[PET-MAD-S 1.6 (machine-learned potential)] CoP₃ skutterudite, +0.75% isotropic strain within the (111) plane: energy difference ΔE with respect to the unstrained lattice = 1.349 meV/atom, direction-averaged in-plane stress σ_ip (positive for tension) = 2.037 GPa
[SevenNet-l3i5 (machine-learned potential)] tetragonal VTiO₄ (space group P4̄2₁m), uniaxially strained by -3% along [110]: energy difference ΔE with respect to the unstrained lattice = 10.60 meV/atom, uniaxial stress (+ tensile, − compressive) = -11.22 GPa
[Stillinger-Weber (force field)] orthorhombic Zn₃STe₂ (space group C222), -2.4% isotropic strain within the (001) plane: energy difference ΔE with respect to the unstrained lattice = 10.75 meV/atom, direction-averaged in-plane stress σ_ip (positive for tension) = -2.956 GPa
[GFN1-xTB (tight binding)] orthorhombic AlGa₂As₃ (space group Imm2), uniaxially strained by -0.8% along [010]: energy difference ΔE with respect to the unstrained lattice = 0.379 meV/atom, uniaxial stress (+ tensile, − compressive) = -0.664 GPa
[GFN1-xTB (tight binding)] rhombohedral Bi₂Te₂Se (space group R3m), uniaxially strained by +1.6% along [11̄00]: energy difference ΔE with respect to the unstrained lattice = 0.651 meV/atom, uniaxial stress (+ tensile, − compressive) = 0.432 GPa
[MACE-MPA-0 (machine-learned potential)] cubic OsV₆Ge (space group Pm3̄), uniaxially strained by -1.5% along [110]: energy difference ΔE with respect to the unstrained lattice = 2.227 meV/atom, uniaxial stress (+ tensile, − compressive) = -3.596 GPa
[PET-OMAD-S+D3(BJ) (machine-learned potential)] Mg5Zn3O8 (space group R3m), -2.25% biaxial strain in the (0001) plane, other dimensions held: energy difference ΔE with respect to the unstrained lattice = 13.36 meV/atom, direction-averaged in-plane stress σ_ip (positive for tension) = -10.55 GPa
[DFT (LDA)] hexagonal BN, +1.5% isotropic strain within the (0001) plane: energy difference ΔE with respect to the unstrained lattice = 12.44 meV/atom, direction-averaged in-plane stress σ_ip (positive for tension) = 16.21 GPa
[MACE-MPA-0 (machine-learned potential)] trigonal NbTi₂CN₂ (space group P3̄m1), -3% isotropic strain within the (0001) plane: energy difference ΔE with respect to the unstrained lattice = 32.48 meV/atom, direction-averaged in-plane stress σ_ip (positive for tension) = -18.28 GPa
[PET-OMat-S (machine-learned potential)] Ba2TiSnO6 (space group P4/mmm), +1.6% biaxial strain in the (100) plane: energy difference ΔE with respect to the unstrained lattice = 6.039 meV/atom, direction-averaged in-plane stress σ_ip (positive for tension) = 4.228 GPa
[DFT-r2SCAN] Yb2SO (space group P4/mmm), +2% biaxial strain in the (001) plane: energy difference ΔE with respect to the unstrained lattice = 9.448 meV/atom, direction-averaged in-plane stress σ_ip (positive for tension) = 4.049 GPa
[PET-MAD-S 1.6 (machine-learned potential)] Ni2AuSn (space group Cmcm), +2.4% uniaxial strain along [100], other dimensions held: energy difference ΔE with respect to the unstrained lattice = 3.669 meV/atom, uniaxial stress (+ tensile, − compressive) = 3.270 GPa
[MACE-MPA-0 (machine-learned potential)] orthorhombic Co₅Fe₃ (space group Pmm2), uniaxially strained by -1.5% along [001]: energy difference ΔE with respect to the unstrained lattice = 1.636 meV/atom, uniaxial stress (+ tensile, − compressive) = -2.986 GPa
[PET-OMat-S (machine-learned potential)] hexagonal Co₅Pd (space group P6̄m2), -2.4% isotropic strain within the (112̄0) plane: energy difference ΔE with respect to the unstrained lattice = 13.47 meV/atom, direction-averaged in-plane stress σ_ip (positive for tension) = -7.572 GPa
[DFT-r2SCAN] SnPbO₂, freestanding sheet, uniaxially strained by -1.5% along a shortest lattice vector: energy difference ΔE with respect to the unstrained lattice = 0.060 meV/atom, uniaxial stress as force per unit width (positive for tension) = -0.030 N/m
[PET-OMat-S+D3(BJ) (machine-learned potential)] trigonal In₂SSe₂ (space group P3̄m1), +2% biaxial (0001) strain at constant perpendicular cell length: energy difference ΔE with respect to the unstrained lattice = 7.859 meV/atom, direction-averaged in-plane stress σ_ip (positive for tension) = 2.469 GPa